compound  space group  system  functional  remark  result
Ag2Te2Se  C2/m  -4.5% biaxial strain in the (001) plane, other dimensions held  r2SCAN  doubtful  total energy per atom referenced to zero strain 41.17 meV atom⁻¹
monoclinic SbAs5S3Se6  Cm  uniaxial [100] strain of +3%  rev-vdW-DF2  -  total energy per atom referenced to zero strain 5.196 meV atom⁻¹; uniaxial stress σ (positive in tension) 2.272 GPa
orthorhombic ordered Hf0.5Zr0.5Se5  Amm2  -1.2% biaxial strain parallel to (001)  r2SCAN+D3(BJ)  -  total energy per atom referenced to zero strain 3.053 meV atom⁻¹; average in-plane stress (tensile positive) -1.600 GPa
tetragonal Cd2InVAs4  I-4  +1.5% biaxial strain parallel to (001)  HSE06  -  total energy per atom referenced to zero strain 2.280 meV atom⁻¹; average in-plane stress (tensile positive) 0.924 GPa
Co5Ga4Al  P4/mmm  +0.75% uniaxial strain along [110]  HSE06  -  total energy per atom referenced to zero strain 0.574 meV atom⁻¹; uniaxial stress σ (positive in tension) 2.159 GPa
cubic Ba6SnO8  Fm-3m  under biaxial strain of +3% in the (001) plane, other dimensions fixed  PBEsol  doubtful: two programs disagree under PBEsol  total energy per atom referenced to zero strain 19.05 meV atom⁻¹
tetragonal GdOCl  P4/nmm  uniaxial [001] strain of -1.5%  SevenNet-0 (machine-learned potential)  -  total energy per atom referenced to zero strain 0.370 meV atom⁻¹; uniaxial stress σ (positive in tension) -0.449 GPa
SrPd2AsP3  Imm2  -0.8% biaxial strain in the (010) plane  HSE12s  -  total energy per atom referenced to zero strain 1.697 meV atom⁻¹; average in-plane stress (tensile positive) -1.709 GPa